First-principles data

formula & theory & crystal density [g/cc] & E_compound − E_competing phases [meV per atom] & crystal binding energy relative to isolated atoms [eV per atom] \\
\hline
ThCr2Si2-type BaCu2S2 & r2SCAN+rVV10 & 5.81 & 8 & 4.46 \\